Crystal & Symmetry & Method & DOS(E$_{F}$) [per eV per atom] \\
\hline
ZnCu$_{3}$Y & I4mm & r²SCAN & 0.49 \\
AlLa$_{4}$Si$_{3}$ & Pmm2 & r²SCAN & 0.55 \\
Zn$_{6}$Cu$_{5}$Ti & Immm & r²SCAN & 0.30 \\
Pd$_{2}$Co$_{2}$Zr$_{2}$HfAs$_{4}$ & Pm & r²SCAN & 0.32 \\